With r²SCAN+U, we obtain for Li3Ni2SbO6 [C2/m, monoclinic] an electron DOS effective mass of 0.52 m₀, a 300 K effective density of conduction-band states N_C of 9.5e+18 per cm³, a gap to the next-higher conduction band in the same spin channel of 0.53 eV, a hole effective mass of 7.0 m₀, a m*_DOS,h of 9.9 m₀ and a hole effective density of states (Nv) at 300 K of 7.8e+20 per cm³.
Calculations on C18H14FNO2 [P-1, triclinic] with r²SCAN+rVV10 yield an electron DOS effective mass of 8.6 m₀, a 300 K effective density of conduction-band states N_C of 6.3e+20 per cm³, a CB1–CB2 separation of 0.05 eV, a hole effective mass of 5.0 m₀, a m*_DOS,h of 5.9 m₀ and a hole effective density of states (Nv) at 300 K of 3.6e+20 per cm³.
Calculations on Cs3VCl7 [P4/mbm, tetragonal] with r²SCAN+U+rVV10 yield an electron DOS effective mass of 2.5 m₀, a 300 K effective density of conduction-band states N_C of 9.8e+19 per cm³, a gap to the next-higher conduction band in the same spin channel of 0.04 eV, an energy separation to the opposite-spin conduction band minimum of 0.85 eV, a hole effective mass of 4.7 m₀ and a m*_DOS,h of 12 m₀.
With r2SCAN meta-GGA, we obtain for SmDy3S6 [P21/m, monoclinic] an electron DOS effective mass of 0.87 m₀, a 300 K effective density of conduction-band states N_C of 2e+19 per cm³, a CB1–CB2 separation of 0.59 eV, a hole effective mass of 0.75 m₀, a m*_DOS,h of 1.0 m₀ and a hole effective density of states (Nv) at 300 K of 2.6e+19 per cm³.
With r2SCAN meta-GGA, we obtain for CsK2AuO2 [Pnma, orthorhombic] an electron DOS effective mass of 4.8 m₀, a 300 K effective density of conduction-band states N_C of 2.6e+20 per cm³, a CB1–CB2 separation of 0.00 eV, a hole effective mass of 17 m₀, a m*_DOS,h of 21 m₀ and a hole effective density of states (Nv) at 300 K of 2.4e+21 per cm³.
Calculations on gallium phosphate (GaPO4) [Cc, monoclinic] with r2SCAN meta-GGA yield an electron DOS effective mass of 0.50 m₀, a 300 K effective density of conduction-band states N_C of 9e+18 per cm³, a CB1–CB2 separation of 2.61 eV, a hole effective mass of 8.7 m₀, a m*_DOS,h of 18 m₀ and a hole effective density of states (Nv) at 300 K of 1.9e+21 per cm³.
Calculations on Rb4LaNp3S8 [R-3m, rhombohedral] with r²SCAN+rVV10 yield an electron DOS effective mass of 0.58 m₀, a 300 K effective density of conduction-band states N_C of 1.1e+19 per cm³, a gap to the next-higher conduction band in the same spin channel of 0.00 eV, an energy separation to the opposite-spin conduction band minimum of 0.37 eV, a hole effective mass of 1.6 m₀ and a m*_DOS,h of 2.1 m₀.
With r2SCAN meta-GGA, we obtain for Hf3SnO8 [P2, monoclinic] an electron DOS effective mass of 1.2 m₀, a 300 K effective density of conduction-band states N_C of 3.2e+19 per cm³, a CB1–CB2 separation of 1.07 eV, a hole effective mass of 3.7 m₀, a m*_DOS,h of 5.8 m₀ and a hole effective density of states (Nv) at 300 K of 3.5e+20 per cm³.
Calculations on Mn(NH3)2F2 [C2/m, monoclinic] with r²SCAN+U+rVV10 yield an electron DOS effective mass of 0.51 m₀, a 300 K effective density of conduction-band states N_C of 9.2e+18 per cm³, a gap to the next-higher conduction band in the same spin channel of 1.29 eV, a hole effective mass of 3.5 m₀, a m*_DOS,h of 6.5 m₀ and a hole effective density of states (Nv) at 300 K of 4.2e+20 per cm³.
Calculations on bismuth sulfide (Bi2S3) [R-3c, rhombohedral] with r²SCAN+rVV10 yield an electron DOS effective mass of 1.3 m₀, a 300 K effective density of conduction-band states N_C of 3.9e+19 per cm³, a CB1–CB2 separation of 0.51 eV, a hole effective mass of 0.35 m₀, a m*_DOS,h of 0.60 m₀ and a hole effective density of states (Nv) at 300 K of 1.2e+19 per cm³.
Calculations on PaNpVO6 [P-31c, trigonal] with r2SCAN meta-GGA yield an electron DOS effective mass of 1.8 m₀, a 300 K effective density of conduction-band states N_C of 5.8e+19 per cm³, a gap to the next-higher conduction band in the same spin channel of 0.09 eV, an energy separation to the opposite-spin conduction band minimum of 0.97 eV, a hole effective mass of 3.6 m₀ and a m*_DOS,h of 3.3 m₀.
Calculations on BaScBS4 [P21/m, monoclinic] with r2SCAN meta-GGA yield an electron DOS effective mass of 1.8 m₀, a 300 K effective density of conduction-band states N_C of 5.9e+19 per cm³, a CB1–CB2 separation of 0.38 eV, a hole effective mass of 0.91 m₀, a m*_DOS,h of 1.7 m₀ and a hole effective density of states (Nv) at 300 K of 5.6e+19 per cm³.